DFT results

A neutral niobium-site vacancy (V_Nb) in Y2TaNbO8 (space group No. 5) (supercell size: 48 atoms, reference: pure elements) was studied in DFT (PBE) (remark: doubtful: it includes the strain energy of another functional's geometry), where its formation energy equals 16.03 eV.

Within DFT (PBEsol), fcc Pd (001) (11.6 Å thick film) is found to have a surface energy of 1.93 J/m². In experiments on Pd (fcc, Fm-3m), the mean surface energy is 2.1 J/m².

α-ZrSi (100) (space group No. 62) (3.5 Å thick film) was studied in DFT (PBE), where its work function equals 3.06 eV.

A neutral nitrogen-site vacancy (V_N) (site 3 of 4) in HfTi2N3 (space group No. 10) (supercell size: 24 atoms, reference: pure elements) was studied in r2SCAN+SOC (remark: doubtful: it includes the strain energy of another functional's geometry), where its formation energy equals 3.05 eV.

A cadmium-for-gallium substitution (Cd_Ga) (site 2 of 2) in Ga2AlInO6 (space group No. 146) (1-in-8 replacement) was studied in DFT (PBEsol), where its substitution energy equals 3.91 eV.

A neutral Cu-on-In antisite in chalcopyrite CuInSe2 (space group I-42d) (32-atom cell) was studied in DFT (PBEsol) (remark: doubtful), where its net spin moment of the cell equals 0.321 μB and its largest spin moment on one atom equals 0.030 μB.

rock-salt TiC was studied in rSCAN, where its density of states within about 0.4 eV of the Fermi level equals 0.135 states/eV per atom.

MnTaO4 (space group No. 12) was studied in PET-OMat-S (machine-learned potential), where its bulk modulus equals 147 GPa.